an O vacancy with 2 La in place of 2 Hf beside it near the interface of amorphous HfO2 on amorphous In2O3, 5.4 Å into the amorphous HfO2 from interface 1; HSE06 (remark: one site in one model; a metastable level; this method missed its lab check); +2/+1 trap level above the valence band edge of amorphous In2O3: 1.82 eV; +1/0 trap level above the valence band edge of amorphous In2O3: 0.55 eV